Simulation summary

- glassy InGaZnO₄, O atom (neighbours Zn at 1.89 Å (which has 4 O), Zn at 1.90 Å (4 O), In at 2.08 Å (5 O); 3.85 Å from the defect) at an O vacancy holding one H (charge -1; as H on metal; the missing O was bonded to 3 In and 1 Ga; nearest metals Ga at 2.0 Å, Ga at 2.2 Å, In at 2.3 Å, In at 2.3 Å and In at 2.9 Å): r²SCAN (remark: not checked against measurements; a learned potential made the glass; metals trap two of the electrons, and in HSE06 such forms are almost never as stable as charge +1; includes a lasting rearrangement of the glass; without the cell's charged background, about 0.2 eV higher per unit of positive charge; with the core hole its sign may differ) initial-state O 1s binding-energy shift (relative to its element's mean in the defect-free film) -0.23 eV, initial-state O 1s binding-energy shift (relative to the same atom without the defect) -0.80 eV
- 4H-silicon carbide, Auᵢ defect, net spin 1 μB at charge +2 and 0 μB at charge +1, in a metastable form at charge +1: HISS (remark: this method missed its lab check) transition level above valence band (+2/+1) 0.73 eV, transition level below conduction band (+2/+1) 2.95 eV